Calculated properties

Within DFT-r2SCAN, CoAl3O6 [R3] is found to have a calculated VBM–CBM gap of 2.4 eV.
Mn4Co5Ga [R-3m] was studied in DFT-r2SCAN (remark: the magnetic order is undecided), where its highest magnetic moment on any atom equals 3.16 Bohr magnetons, its magnetisation μ_0M equals 0.00 T, its absolute value of the spin polarization at E_F equals 0.00 % and its E(lowest non-FM order) − E(FM) equals -2 meV per magnetic atom.
Fe3GaSi2 [P212121] was studied in r2SCAN+rVV10, where its calculated VBM–CBM gap equals 0.0 eV.
Within r2SCAN+U, Gd2W4O15 [P21/c] is found to have an E_f of -2.6 eV/atom.
Y2FeAl4Ge2 [I4/mmm] was studied in DFT-r2SCAN, where its highest magnetic moment on any atom equals 1.18 Bohr magnetons, its magnetisation μ_0M equals 0.00 T, its absolute value of the spin polarization at E_F equals 0.00 % and its E(lowest non-FM order) − E(FM) equals -48 meV per magnetic atom.
Within r2SCAN+rVV10, Cd4TeSe3 [Pmm2] is found to have a shear modulus μ of 14 GPa and an E-modulus of 39 GPa.
InAl3Sb4 [P-43m] was studied in r2SCAN+rVV10, where its calculated VBM–CBM gap equals 1.2 eV.
Ti5N2 [C2/c] was studied in DFT-r2SCAN, where its shear modulus μ equals 97 GPa and its E-modulus equals 247 GPa.